Computed values

r2SCAN meta-GGA predicts that an O atom (bonded to 2 In, 1 Ga and 1 Zn; 3.24 Å from the defect) at an O vacancy (charge 0; the missing O was bonded to 1 In and 2 Ga; nearest metals Ga at 1.5 Å, Ga at 1.7 Å, In at 2.7 Å, Ga at 3.3 Å and Zn at 3.6 Å) in amorphous InGaZnO_x (In/Ga/Zn molar ratio 3/2/1) (remark: not checked against measurements; a learned potential made the glass; with the core hole its sign may differ) has an initial-state chemical shift of the O 1s binding energy from its mean in the defect-free film of -0.18 eV and an O 1s BE shift (initial state only, same atom, defective minus pristine) of -0.14 eV.
r2SCAN meta-GGA predicts that an O atom (bonded to 1 In and 2 Ga; 3.95 Å from the defect) at interstitial H (charge -1; as a hydroxyl; nearest metals In at 2.5 Å, In at 2.5 Å, In at 2.5 Å, Ga at 2.9 Å and Ga at 3.1 Å) in amorphous In-Ga oxide (In:Ga = 1:2) (remark: not checked against measurements; a learned potential made the glass; metals trap two of the electrons, and in HSE06 such forms are almost never as stable as charge +1; includes a lasting rearrangement of the glass; without the cell's charged background, about 0.2 eV higher per unit of positive charge; with the core hole its sign may differ) has an initial-state chemical shift of the O 1s binding energy from its mean in the defect-free film of 0.09 eV and an O 1s BE shift (initial state only, same atom, defective minus pristine) of 0.16 eV.